Task: estimate the r2SCAN meta-GGA result for monoclinic Sc<sub>6</sub>CSe<sub>5</sub> [C2/m, monoclinic].
Answer: average Bader charge of Sc 1.62 e, average Bader charge of C -2.45 e and average Bader charge of Se -1.45 e

Task: estimate the r2SCAN meta-GGA result for tetragonal Pd<sub>7</sub>SnTe<sub>2</sub> [I4/mmm, tetragonal].
Answer: average Bader volume of Pd 17.9 Å³, average Bader volume of Sn 16.1 Å³ and average Bader volume of Te 21.1 Å³

Task: estimate the r2SCAN+rVV10 result for monoclinic Na<sub>3</sub>Tl<sub>2</sub>NbSe<sub>6</sub> [C2/m, monoclinic].
Answer: intraband plasma frequency 1.90 eV, RMS Fermi velocity 4.81 ×10⁵ m/s, figure of merit ρ<sub>0λ</sub> 69.2 ×10⁻¹⁶ Ω m², minimum plasma energy ħω_p 0.27 eV, ħω_p (max) 2.39 eV and electrical resistivity times electron mean free path (ρ·λ) for transport along the best axis 44.1 ×10⁻¹⁶ Ω m²

Task: estimate the r2SCAN meta-GGA result for monoclinic BaAu<sub>2</sub>Ga<sub>3</sub> [C2/m, monoclinic].
Answer: number of 4p electrons per gallium atom in filled states 2.2 and mean energy of the filled gallium 4p states measured from the Fermi level -3.38 eV

Task: estimate the r2SCAN+rVV10 result for monoclinic C<sub>10</sub>H<sub>14</sub>N<sub>2</sub>O<sub>8</sub>P<sub>2</sub>Zn<sub>2</sub> [P2<sub>1</sub>/c, monoclinic].
Answer: energy above the ground-state hull 185 meV per atom, cohesive energy E<sub>c</sub> 4.73 eV atom⁻¹ and calculated density 2.07 g/cm3

Task: estimate the r2SCAN meta-GGA result for hexagonal NbRhGa [P6<sub>3</sub>/mmc, hexagonal].
Answer: bulk modulus K 205 GPa

Q: What does r2SCAN meta-GGA give for tetragonal Cs<sub>2</sub>AgF<sub>4</sub>?
A: The silver 4d density of states at the Fermi energy per eV per silver atom is 0.46 and the fluorine 2p density of states at the Fermi energy per eV per fluorine atom is 0.079.

Q: What does r2SCAN meta-GGA give for rhombohedral RuRh<sub>2</sub>IrGa<sub>4</sub> [R-3m, rhombohedral]?
A: The shortest Rh–Ga bond length is 2.58 Å, the shortest Ru–Ga bond length is 2.58 Å and the shortest Ir–Ga bond length is 2.61 Å.